When the aqueous cleavage of the Ge-Ge bond of GeH3-GeH3 (a cluster model of germanium) by HF2⁻ (explicit solvation by 3 extra waters, 1 molar etchant, direct channel, not via an adduct) is calculated with r²SCAN-D4/SMD//B3LYP-D4 (remark: this method missed its lab check; rough, as its top isn't a saddle; ωB97M-V's barriers for Ge and SiGe are far above those from measured etch rates), the activation free energy at 25 °C (largest rise from the reactants or any earlier minimum) is 148.4 kJ mol⁻¹ and the base-10 logarithm of the per-bond Eyring rate in s⁻¹ at 25 °C and an etchant concentration of 1 mol L⁻¹ is -13.2.
We ran PBE0-D3(BJ)/SMD//B3LYP-D4 on H3PO4-assisted hydrolysis of the Si–O bond in the silicon oxynitride cluster model Si(NHSiH3)2(OH)-OSiH3 in aqueous solution (plus 3 explicit H2O, etchant conc. 1 M, proceeding associatively) (remark: this method missed its lab check) and found that its activation free energy at 25 °C (largest rise from the reactants or any earlier minimum) is 67.0 kJ mol⁻¹ and its base-10 logarithm of the per-bond Eyring rate in s⁻¹ at 25 °C and an etchant concentration of 1 mol L⁻¹ is 1.1.
We ran LC-ωPBE-D3(BJ)/SMD//B3LYP-D4 on Ge-Si bond oxidation in an aqueous medium with Cl2 as the oxidizing agent (SiGe represented by a Ge(SiH3)(OH)2-SiH3 cluster) (+3 explicit H2O, 1 M etchant, 1-step oxidation) (remark: this method missed its lab check; ωB97M-V's barriers for Ge and SiGe are far above those from measured etch rates) and found that its activation free energy at 25 °C (largest rise from the reactants or any earlier minimum) is 92.4 kJ mol⁻¹ and its base-10 logarithm of the per-bond Eyring rate in s⁻¹ at 25 °C and an etchant concentration of 1 mol L⁻¹ is -3.4.
We ran PBE0-D3(BJ)/SMD//B3LYP-D4 on Ge-Si bond oxidation in an aqueous medium with H2O2 as the oxidizing agent (SiGe represented by a GeHF2-SiH3 cluster) (explicit solvation by 3 extra H2O, etchant conc. 1 M, nonconcerted oxidation, alternate mechanism to the lowest found) (remark: this method missed its lab check; rough, as a constrained structure stands in for a saddle; ωB97M-V's barriers for Ge and SiGe are far above those from measured etch rates) and found that its activation free energy at 25 °C (largest rise from the reactants or any earlier minimum) is 86.8 kJ mol⁻¹.